Calculated properties

[r²SCAN] VBiAl2O6 (vanadium bismuth aluminum oxide) in No. 146: calculated band gap = 0.00 eV